{"formula": "SiF2 adsorbed on Ni/Si-terminated NiSi(111)", "xc": "optB88-vdW//rev-vdW-DF2", "remark": "the same calculation in rev-vdW-DF2 missed its lab check on binding energies; some starts fell apart, so it may be short-lived", "harmonic Gibbs free energy of adsorption at 10 Pa and 200 °C [eV]": -0.78, "harmonic Gibbs free energy of adsorption at 10 Pa and 300 °C [eV]": -0.52, "harmonic Gibbs free energy of adsorption at 10 Pa and 400 °C [eV]": -0.27}
{"formula": "cyclo[CH2CH2CH2CH2CH2](ads) on Rh(111)", "xc": "optB88-vdW//rev-vdW-DF2", "remark": "the same calculation in rev-vdW-DF2 missed its lab check on binding energies", "harmonic Gibbs free energy of adsorption at 10 Pa and 200 °C [eV]": 0.42, "harmonic Gibbs free energy of adsorption at 10 Pa and 300 °C [eV]": 0.66, "harmonic Gibbs free energy of adsorption at 10 Pa and 400 °C [eV]": 0.90}
{"formula": "SiH3N(CH3)2 adsorbed on the Co/Si termination of CoSi(100)", "xc": "rev-vdW-DF2", "remark": "this method missed its lab check on binding energies; some starts fell apart, so it may be short-lived", "harmonic Gibbs free energy of adsorption at 10 Pa and 200 °C [eV]": -0.63, "harmonic Gibbs free energy of adsorption at 10 Pa and 300 °C [eV]": -0.35, "harmonic Gibbs free energy of adsorption at 10 Pa and 400 °C [eV]": -0.06}
{"formula": "F(ads) as an atomic adsorbate on Si-terminated CoSi2(111)", "xc": "optB88-vdW//rev-vdW-DF2", "remark": "the same calculation in rev-vdW-DF2 missed its lab check on binding energies", "harmonic Gibbs free energy of adsorption at 10 Pa and 200 °C [eV]": -3.95, "harmonic Gibbs free energy of adsorption at 10 Pa and 300 °C [eV]": -3.74, "harmonic Gibbs free energy of adsorption at 10 Pa and 400 °C [eV]": -3.54}
{"formula": "AlH2(acac) surface species on the (111) facet of Ni", "case": "acac: acetylacetonate", "xc": "rev-vdW-DF2", "remark": "this method missed its lab check on binding energies; a bond is so stretched that an adsorbate may be little more than its pieces; a pose with a barely broken bond is lower; some starts fell apart, so it may be short-lived", "harmonic Gibbs free energy of adsorption at 10 Pa and 200 °C [eV]": -0.75, "harmonic Gibbs free energy of adsorption at 10 Pa and 300 °C [eV]": -0.45, "harmonic Gibbs free energy of adsorption at 10 Pa and 400 °C [eV]": -0.15}
{"formula": "CH3CCH adsorbed on the (110) facet of Mo3Si with Si as the terminating layer", "xc": "RPBE//rev-vdW-DF2", "remark": "the same calculation in rev-vdW-DF2 missed its lab check on binding energies", "harmonic Gibbs free energy of adsorption at 10 Pa and 200 °C [eV]": -0.06, "harmonic Gibbs free energy of adsorption at 10 Pa and 300 °C [eV]": 0.21, "harmonic Gibbs free energy of adsorption at 10 Pa and 400 °C [eV]": 0.47}
{"formula": "Al(CH3CH(CH2)CH3)2(hfac) adsorbed on Al-terminated θ-CuAl2(001)", "case": "hfac: hexafluoroacetylacetonate", "xc": "rev-vdW-DF2", "remark": "this method missed its lab check on binding energies", "harmonic Gibbs free energy of adsorption at 10 Pa and 200 °C [eV]": -1.09, "harmonic Gibbs free energy of adsorption at 10 Pa and 300 °C [eV]": -0.75, "harmonic Gibbs free energy of adsorption at 10 Pa and 400 °C [eV]": -0.41}
{"formula": "Rh(acac)(CO)2 adsorbed on Si-terminated MnP-type RhSi(011) (axes b < a < c)", "case": "acac: acetylacetonate", "xc": "rev-vdW-DF2", "remark": "this method missed its lab check on binding energies", "harmonic Gibbs free energy of adsorption at 10 Pa and 200 °C [eV]": -1.50, "harmonic Gibbs free energy of adsorption at 10 Pa and 300 °C [eV]": -1.21, "harmonic Gibbs free energy of adsorption at 10 Pa and 400 °C [eV]": -0.91}